Computed values

Sr2Si3Al [P-6m2] / MACE-MPA-0 (machine-learned potential) / ΔHf -0.37 eV/atom
NiAuAg2 [R3m] / r2SCAN meta-GGA / ΔHf 0.14 eV/atom
Sr3OS2 [P-3m1] / SevenNet-l3i5 (machine-learned potential) / ΔHf -2.25 eV/atom
Sr2Ra4Se3S3 [C2] / optB88-vdW (remark: doubtful: it includes the strain energy of another functional's geometry) / ΔHf -2.15 eV/atom